First-principles data

According to transition-state theory on r²SCAN+rVV10, the reaction Si-O-H* + InMe3 → Si-O-InMe2* + CH4 (next cycle's ligand exchange; following O-H* + SiCl4 → O-SiCl3* + HCl and then O-SiCl3* + H2O → O-SiCl2(OH)* + HCl and then O-SiCl2(OH)* + H2O → O-SiCl(OH)2* + HCl and then O-SiCl(OH)2* + H2O → O-Si(OH)3* + HCl; the grafted Si is bonded to one O of the surface) on α-cristobalite SiO2(101) with 4.9 single silanols per nm² (1.63 nm² cell) (remark: this method missed its lab check on barriers) has a decadic logarithm of the rate of passage over the barrier (s⁻¹ per empty site) starting from gas at 1 Torr and 100 °C of 4.6, a decadic logarithm of the rate of passage over the barrier (s⁻¹ per empty site) starting from gas at 1 Torr and 200 °C of 3.8, a decadic logarithm of the rate of passage over the barrier (s⁻¹ per empty site) starting from gas at 1 Torr and 300 °C of 3.3, a decadic logarithm of the rate of passage over the barrier (s⁻¹ per empty site) starting from gas at 1 Torr and 400 °C of 3.0, a base-10 logarithm of the forward reaction rate constant (s⁻¹) from the adsorbed complex at 100 °C of 5.4 and a base-10 logarithm of the forward reaction rate constant (s⁻¹) from the adsorbed complex at 200 °C of 7.0.